{"formula": "tetragonal Ga2AlSb3", "sg": "I-4m2, No. 119", "xc": "LDA", "Θ_D (elastic) [K]": 270.4}
{"formula": "trigonal In2GaSb3", "sg": "P3m1, No. 156", "xc": "LDA", "Θ_D (elastic) [K]": 217.4}
{"formula": "orthorhombic NbVN2", "sg": "Pmm2, No. 25", "xc": "PBE", "Θ_D (elastic) [K]": 854.2}
{"formula": "hexagonal BiGaO3", "sg": "P6_3/mmc, No. 194", "xc": "vdW-DF2", "Θ_D (elastic) [K]": 307.1}
{"formula": "In3ScN4", "sg": "P3m1", "case": "on the lattice of In3AlN4", "xc": "r2SCAN", "Θ_D (elastic) [K]": 378.9}
{"formula": "trigonal HgZnS2", "sg": "P3m1, No. 156", "xc": "PBEsol", "Θ_D (elastic) [K]": 225.4}
{"formula": "WSeO6", "sg": "P4mm", "xc": "SevenNet-l3i5 (machine-learned potential)", "Θ_D (elastic) [K]": 427.1}
{"formula": "rhombohedral NaSbTe2", "sg": "R-3m, No. 166", "xc": "PET-OMat-S (machine-learned potential)", "Θ_D (elastic) [K]": 180.2}
{"formula": "tetragonal HfTaC2", "sg": "P4/mmm, No. 123", "xc": "PBEsol", "Θ_D (elastic) [K]": 575.9}
{"formula": "cubic perovskite CsMnF3", "xc": "r2SCAN", "Θ_D (elastic) [K]": 338.3}
{"formula": "trigonal AlB2As3", "sg": "P3m1, No. 156", "xc": "r2SCAN", "Θ_D (elastic) [K]": 542.6}
{"formula": "tetragonal PbSnTi2O6", "sg": "P4/mmm, No. 123", "xc": "PBEsol", "Θ_D (elastic) [K]": 529.4}
{"formula": "orthorhombic InGa3AlSb5", "sg": "Imm2, No. 44", "xc": "SevenNet-0 (machine-learned potential)", "Θ_D (elastic) [K]": 181.5}
{"formula": "tetragonal PdMg", "sg": "P4/mmm, No. 123", "xc": "PET-MAD-S 1.6 (machine-learned potential)", "remark": "doubtful: it relaxed to a cell whose proportions differ from the given one's by over 8%", "Θ_D (elastic) [K]": 283.5}
{"formula": "LiBiO3", "sg": "R-3", "xc": "PBE", "Θ_D (elastic) [K]": 255.8}
{"formula": "rhombohedral PbSiGe2", "sg": "R3m, No. 160", "xc": "PBE", "Θ_D (elastic) [K]": 235.2}
{"formula": "cubic Ba2TiMoO6", "sg": "Fm-3m, No. 225", "xc": "PBEsol", "Θ_D (elastic) [K]": 568.7}
{"formula": "tetragonal HfTiN2", "sg": "P4/mmm, No. 123", "xc": "r2SCAN", "Θ_D (elastic) [K]": 646.0}
{"formula": "Sc4Al3N7", "sg": "R3m", "xc": "MACE-MPA-0 (machine-learned potential)", "Θ_D (elastic) [K]": 885.3}
{"formula": "Zn6SSe5", "sg": "R3", "xc": "PBEsol", "Θ_D (elastic) [K]": 281.7}
{"formula": "monoclinic WMo3N4", "sg": "P2/m, No. 10", "xc": "PBEsol", "Θ_D (elastic) [K]": 731.4}
{"formula": "tetragonal TiInP2", "sg": "P4/mmm, No. 123", "xc": "rVV10", "Θ_D (elastic) [K]": 391.1}
{"formula": "Sn3SiO8", "sg": "R-3", "xc": "PBEsol", "Θ_D (elastic) [K]": 626.7}
{"formula": "monoclinic Ag2InGaO4", "sg": "P2/m, No. 10", "xc": "r2SCAN+D4", "Θ_D (elastic) [K]": 326.9}
{"formula": "α-quartz SiO2", "xc": "CHGNet 0.3.0 (machine-learned potential)", "Θ_D (elastic) [K]": 542.2, "experiment": "Debye temperature 558 K (α-quartz, low-temperature limit)"}
{"formula": "orthorhombic Al3As2Sb", "sg": "Imm2, No. 44", "xc": "PET-OMat-S (machine-learned potential)", "Θ_D (elastic) [K]": 342.6}
{"formula": "tetragonal Nb2S5", "sg": "I4/mmm, No. 139", "xc": "MACE-MPA-0 (machine-learned potential)", "Θ_D (elastic) [K]": 228.3}
{"formula": "tetragonal SrAgSeCl", "sg": "P4/nmm, No. 129", "xc": "PBE", "Θ_D (elastic) [K]": 198.0}
{"formula": "tetragonal NbTaC2", "sg": "P4/mmm, No. 123", "xc": "PBEsol", "Θ_D (elastic) [K]": 640.2}
{"formula": "monoclinic In2Ga3AlN6", "sg": "Pm, No. 6", "xc": "GFN1-xTB (tight binding)", "Θ_D (elastic) [K]": 384.3}
{"formula": "orthorhombic GaAlNP", "sg": "Pmm2, No. 25", "xc": "PET-MAD-S 1.6 (machine-learned potential)", "Θ_D (elastic) [K]": 571.4}
{"formula": "TaW", "sg": "Cmmm", "xc": "EAM (force field)", "Θ_D (elastic) [K]": 313.2}